First-principles data

| formula | system | theory | remark | lowest segregation energy, referenced to a substitutional site in bulk NiSi (negative values favour segregation) [eV] |
|---|---|---|---|---|
| Co substitution for Si at the (110) TB in MnP-type NiSi | Γ = 1/0.68 atoms/nm² | r2SCAN meta-GGA | not checked against measurements | -0.83 |